Compound	Symmetry	Method	Result
tetragonal Ba₇AgBi₂O₂	I4/mmm	r²SCAN+rVV10	density of electronic states at εF 0.16 per eV per atom
monoclinic Na₂FeAlSi₄O₁₂	C2	r²SCAN+U	Néel temperature 7.6 K; TMF 14 K; θCW -14 K; magnon band width 1.5 meV; maximum magnon velocity v_max 1.1 km s⁻¹; slowest spin-wave velocity vsw 0.12 km s⁻¹